Simulation summary

Task: estimate the r2SCAN result for a Ga atom (bonded to 4 O; 3.38 Å from the defect) at an O vacancy (charge +2; the missing O was bonded to 3 Ga; nearest metals Ga at 1.7 Å, Ga at 2.4 Å, Ga at 2.7 Å, Ga at 2.9 Å and Ga at 3.2 Å) in amorphous oxide of Ga and Zn in the atomic ratio 5:1 (remark: not checked against measurements; a learned potential made the glass; without the cell's charged background, about 0.2 eV higher per unit of positive charge; with the core hole its sign may differ).
Answer: Ga 1s BE shift (initial state only) vs. mean Ga BE of the defect-free film 0.14 eV and initial-state contribution to the Ga 1s binding energy shift, referenced to the same atom with no defect present 0.11 eV

Task: estimate the r2SCAN result for a Ga atom (with a share of the trapped electrons; neighbours O at 1.89, 1.91 and 2.04 Å; nearest metal Zn at 2.62 Å; 1.51 Å from the defect) at an O vacancy (charge 0; the missing O was bonded to 2 Ga and 1 Zn; nearest metals Ga at 1.5 Å, Zn at 1.8 Å, In at 2.5 Å, Ga at 3.0 Å and Zn at 3.2 Å) in amorphous oxide with a metal composition of In:Ga:Zn = 2:3:1 (remark: not checked against measurements; a learned potential made the glass; with the core hole its sign may differ).
Answer: Ga 1s BE shift (initial state only) vs. mean Ga BE of the defect-free film -0.14 eV and initial-state contribution to the Ga 1s binding energy shift, referenced to the same atom with no defect present -0.27 eV

Task: estimate the r2SCAN result for a Ga atom (bonded to 5 O; 2.78 Å from the defect) at interstitial H (charge +1; as a hydroxyl; nearest metals Ga at 2.4 Å, Ga at 2.4 Å, Zn at 2.4 Å, Ga at 2.8 Å and Zn at 3.1 Å) in amorphous oxide with a metal composition of In:Ga:Zn = 1:4:1 (remark: not checked against measurements; a learned potential made the glass; without the cell's charged background, about 0.2 eV higher per unit of positive charge; with the core hole its sign may differ).
Answer: Ga 1s BE shift (initial state only) vs. mean Ga BE of the defect-free film 0.01 eV and initial-state contribution to the Ga 1s binding energy shift, referenced to the same atom with no defect present 0.08 eV

Q: What does r2SCAN give for a Ga atom (bonded to 4 O; 3.60 Å from the defect) at interstitial H (charge -1; as H on metal; nearest metals Ga at 1.5 Å, In at 2.3 Å, Ga at 2.3 Å, Ga at 3.5 Å and Ga at 3.5 Å) in amorphous oxide of In and Ga in the atomic ratio 1:5 (remark: not checked against measurements; a learned potential made the glass; usually not the lowest form at this charge; includes a lasting rearrangement of the glass; without the cell's charged background, about 0.2 eV higher per unit of positive charge; with the core hole its sign may differ)?
A: The Ga 1s BE shift (initial state only) vs. mean Ga BE of the defect-free film is -0.12 eV and the initial-state contribution to the Ga 1s binding energy shift, referenced to the same atom with no defect present is -0.10 eV.

Q: What does r2SCAN give for a Ga atom (bonded to 5 O; 2.46 Å from the defect) at interstitial H (charge +1; as a hydroxyl; nearest metals Ga at 2.3 Å, Ga at 2.5 Å, Ga at 2.5 Å, Ga at 2.7 Å and Zn at 2.8 Å) in amorphous oxide of Ga and Zn in the atomic ratio 2:1 (remark: not checked against measurements; a learned potential made the glass; includes a lasting rearrangement of the glass; without the cell's charged background, about 0.2 eV higher per unit of positive charge; with the core hole its sign may differ)?
A: The Ga 1s BE shift (initial state only) vs. mean Ga BE of the defect-free film is 0.17 eV and the initial-state contribution to the Ga 1s binding energy shift, referenced to the same atom with no defect present is 0.32 eV.

Q: What does r2SCAN give for a Ga atom (bonded to 4 O; to 5 O without the defect; 2.32 Å from the defect) at an O vacancy (charge +2; the missing O was bonded to 2 In, 1 Ga and 1 Zn; nearest metals Zn at 2.3 Å, Ga at 2.3 Å, In at 2.4 Å, In at 2.4 Å and Zn at 3.7 Å) in amorphous InGaZnO₄ generated with a cooling rate of 3 K/ps (remark: not checked against measurements; a learned potential made the glass; without the cell's charged background, about 0.2 eV higher per unit of positive charge; with the core hole its sign may differ)?
A: The Ga 1s BE shift (initial state only) vs. mean Ga BE of the defect-free film is 0.14 eV and the initial-state contribution to the Ga 1s binding energy shift, referenced to the same atom with no defect present is 0.25 eV.

Task: estimate the r2SCAN result for a Ga atom (bonded to 5 O; 3.88 Å from the defect) at interstitial H (charge -1; as a hydroxyl; nearest metals Zn at 2.4 Å, In at 2.6 Å, In at 2.7 Å, In at 3.0 Å and In at 3.3 Å) in amorphous oxide with a metal composition of In:Ga:Zn = 4:1:1 (remark: not checked against measurements; a learned potential made the glass; metals trap two of the electrons, and in HSE06 such forms are almost never as stable as charge +1; includes a lasting rearrangement of the glass; without the cell's charged background, about 0.2 eV higher per unit of positive charge; with the core hole its sign may differ).
Answer: Ga 1s BE shift (initial state only) vs. mean Ga BE of the defect-free film -0.06 eV and initial-state contribution to the Ga 1s binding energy shift, referenced to the same atom with no defect present 0.10 eV

Task: estimate the r2SCAN result for a Ga atom (bonded to 5 O; to 4 O without the defect; 3.83 Å from the defect) at an O vacancy with one H 2.5 Å away (charge -1; as H on metal; the missing O was bonded to 1 Ga and 3 Zn; the metals nearest to the vacant site are Ga at 1.6 Å, Zn at 1.6 Å, Zn at 1.7 Å, Zn at 2.5 Å and Ga at 3.2 Å) in amorphous Ga-Zn oxide (Ga:Zn = 1:5) (remark: not checked against measurements; a learned potential made the glass; metals trap two of the electrons, and in HSE06 such forms are almost never as stable as charge +1; without the cell's charged background, about 0.2 eV higher per unit of positive charge; with the core hole its sign may differ).
Answer: Ga 1s BE shift (initial state only) vs. mean Ga BE of the defect-free film 0.15 eV and initial-state contribution to the Ga 1s binding energy shift, referenced to the same atom with no defect present 0.05 eV

Task: estimate the r2SCAN result for a Ga atom (bonded to 4 O; 3.67 Å from the defect) at an O vacancy holding one H (charge -1; as H on metal; the missing O was bonded to 2 In and 1 Ga; nearest metals Ga at 1.9 Å, In at 2.3 Å, In at 2.5 Å, In at 3.6 Å and Ga at 3.7 Å) in amorphous oxide of In and Ga in the atomic ratio 1:1 (remark: not checked against measurements; a learned potential made the glass; it may ionize in a larger cell; metals trap two of the electrons, and in HSE06 such forms are almost never as stable as charge +1; without the cell's charged background, about 0.2 eV higher per unit of positive charge; with the core hole its sign may differ).
Answer: Ga 1s BE shift (initial state only) vs. mean Ga BE of the defect-free film -0.08 eV and initial-state contribution to the Ga 1s binding energy shift, referenced to the same atom with no defect present -0.01 eV

Task: estimate the r2SCAN result for a Ga atom (bonded to 4 O; 2.93 Å from the defect) at an O vacancy holding one H (charge +1; as H on metal; the missing O was bonded to 3 Ga; nearest metals Ga at 1.9 Å, Ga at 2.3 Å, Ga at 2.7 Å, Ga at 2.9 Å and Ga at 2.9 Å) in amorphous oxide of In and Ga in the atomic ratio 1:2 (remark: not checked against measurements; a learned potential made the glass; without the cell's charged background, about 0.2 eV higher per unit of positive charge; with the core hole its sign may differ).
Answer: Ga 1s BE shift (initial state only) vs. mean Ga BE of the defect-free film 0.04 eV and initial-state contribution to the Ga 1s binding energy shift, referenced to the same atom with no defect present 0.12 eV

Q: What does r2SCAN give for a Ga atom (bonded to 4 O; 2.98 Å from the defect) at interstitial H (charge -1; as H on metal; nearest metals Zn at 1.6 Å, Ga at 1.9 Å, Ga at 3.0 Å, Ga at 3.1 Å and Ga at 3.2 Å) in amorphous oxide with a metal composition of In:Ga:Zn = 1:2:1 (remark: not checked against measurements; a learned potential made the glass; usually not the lowest form at this charge; without the cell's charged background, about 0.2 eV higher per unit of positive charge; with the core hole its sign may differ)?
A: The Ga 1s BE shift (initial state only) vs. mean Ga BE of the defect-free film is -0.04 eV and the initial-state contribution to the Ga 1s binding energy shift, referenced to the same atom with no defect present is 0.05 eV.

Task: estimate the r2SCAN result for a Ga atom (bonded to 4 O; 3.72 Å from the defect) at an O vacancy with one H 2.1 Å away (charge +1; as H on metal; the missing O was bonded to 3 Ga; the metals nearest to the vacant site are Ga at 1.9 Å, Ga at 2.2 Å, Ga at 2.4 Å, Zn at 2.6 Å and Zn at 2.7 Å) in amorphous Ga-Zn oxide (Ga:Zn = 1:2) (remark: not checked against measurements; a learned potential made the glass; without the cell's charged background, about 0.2 eV higher per unit of positive charge; with the core hole its sign may differ).
Answer: Ga 1s BE shift (initial state only) vs. mean Ga BE of the defect-free film 0.07 eV and initial-state contribution to the Ga 1s binding energy shift, referenced to the same atom with no defect present 0.02 eV

Task: estimate the r2SCAN result for a Ga atom (with a share of the trapped electrons; neighbours O at 1.95, 1.97 and 2.05 Å; nearest metal Ga at 2.46 Å; 1.43 Å from the defect) at an O vacancy (charge 0; the missing O was bonded to 3 Ga; nearest metals Ga at 1.4 Å, Ga at 1.5 Å, Ga at 2.8 Å, Ga at 3.2 Å and Ga at 3.3 Å) in a-Ga₂O₃ (remark: not checked against measurements; a learned potential made the glass; with the core hole its sign may differ).
Answer: Ga 1s BE shift (initial state only) vs. mean Ga BE of the defect-free film 0.41 eV and initial-state contribution to the Ga 1s binding energy shift, referenced to the same atom with no defect present 0.13 eV

Task: estimate the r2SCAN result for a Ga atom (bonded to 4 O; 3.33 Å from the defect) at interstitial H (charge -1; as H on metal; nearest metals In at 1.9 Å, In at 1.9 Å, Ga at 2.3 Å, In at 3.2 Å and Ga at 3.3 Å) in amorphous oxide of In and Ga in the atomic ratio 2:1 (remark: not checked against measurements; a learned potential made the glass; usually not the lowest form at this charge; without the cell's charged background, about 0.2 eV higher per unit of positive charge; with the core hole its sign may differ).
Answer: Ga 1s BE shift (initial state only) vs. mean Ga BE of the defect-free film -0.23 eV and initial-state contribution to the Ga 1s binding energy shift, referenced to the same atom with no defect present -0.14 eV

Q: What does r2SCAN give for a Ga atom (bonded to 4 O; 3.56 Å from the defect) at an O vacancy holding one H (charge -1; as H on metal; the missing O was bonded to 2 Ga and 1 Zn; nearest metals Ga at 1.7 Å, Ga at 2.0 Å, Zn at 2.2 Å, Ga at 3.6 Å and Ga at 3.6 Å) in amorphous Ga-Zn oxide (Ga:Zn = 1:1) (remark: not checked against measurements; a learned potential made the glass; metals trap two of the electrons; without the cell's charged background, about 0.2 eV higher per unit of positive charge; with the core hole its sign may differ)?
A: The Ga 1s BE shift (initial state only) vs. mean Ga BE of the defect-free film is -0.53 eV and the initial-state contribution to the Ga 1s binding energy shift, referenced to the same atom with no defect present is -0.20 eV.